{"formula": "Si(100)-(2×1), with one F on each dimer atom", "case": "one impact of a neutral 25 eV Cl atom, incident along the normal, aimed at a point 0.1 Å from the highest Si atom, on a line that passes 0.59 Å from F 1.5 Å above the top and 0.10 Å from Si at the top, slab at 0 K", "xc": "r²SCAN molecular dynamics", "remark": "one trajectory, not a mean", "kinetic energy of the remaining atoms at the end of the simulation (490 fs) [eV]": 5.11, "final potential energy gain after 490 fs [eV]": 8.41, "time-integrated power lost through damping to the surrounding solid at the end of the 490 fs trajectory [eV]": 11.58}